First-principles data

At the LDA (VWN) level, Fe5Ga (P4/mmm) (at the lattice parameters of Fe5Si) shows a net magnetic moment μ of 1.81 Bohr magnetons per atom. According to DFT (PBEsol), full-Heusler Co2GaZr (Fm-3m) (+1% isotropic strain within the (001) plane) has a mass per unit volume of 8.593 g cm⁻³, a mean nearest-neighbour distance of 2.596 Å, a d_min(Co–first shell) of 2.596 Å, a maximum first-shell Co–neighbour separation r_max of 2.596 Å and a relative change in the (001) interplanar spacing of -1.051 %. At the HLE17 level, Ag2AlCl6FeI2 (P1) (FM) shows a largest single-site spin moment (m_max) of 3.726 μ_B. According to DFT (PBEsol), DyCsSe2 (R-3m) (on the lattice of DyTlSe2) has a net magnetic moment μ of 1.25 Bohr magnetons per atom. According to r²SCAN+rVV10+SOC, CsCuF6 (R-3) has a formation enthalpy of -1.69 eV/atom. At the LDA+SOC level, Ge2NpRh2 (I4/mmm) shows a density of states N(E) averaged over approximately EF ± 0.2 eV of 1.662 states/eV per atom, a largest single-site spin moment (m_max) of 3.089 μ_B and a largest magnitude of the atomic orbital moment μL of 3.357 μ_B. According to DFT (r2SCAN), Bi4HfPt4Zr2 (Ama2) has an energy per atom referenced to the I-42m atomic arrangement of 4.501 meV per atom. According to vdW-DF3-opt1, S3Sr (Aea2) (+1.2% isotropic strain within the (001) plane) (remark: doubtful: the result may have an error that comes from the set-up or the analysis) has a me* of 0.83 mₑ.